amorphous InGaZnO4 of low density (5.53 g/cm³), Ga atom (bonded to 4 O; 3.13 Å from the defect) at interstitial H (charge -1; as a hydroxyl; nearest metals In at 2.6 Å, In at 2.7 Å, In at 2.9 Å, Ga at 3.1 Å and In at 3.3 Å) by r²SCAN (remark: such values missed their lab check; a learned potential made the glass; metals trap two of the electrons, and in HSE06 such forms are almost never as stable as charge +1) → C_Q (e²qQ/h) of ⁷¹Ga 15.8 MHz, EFG asymmetry parameter η 0.58